r2SCAN, for the best-conducting or the mean polarisation run on cubic Li₂PdSn (Fm-3m) finished: ħω_p of the lowest plasmon (most conductive polarisation or polarisation average) = 5.83 eV
DFT-r2SCAN run on tetragonal BiPa₂O₂ (I4/mmm) finished: D_calc = 11.68 g cm⁻³, formation energy ΔE_cp relative to the most competing phases = -16 meV/atom, cohesive energy = 6.61 eV/atom, total DOS at the Fermi energy = 0.87 per eV per atom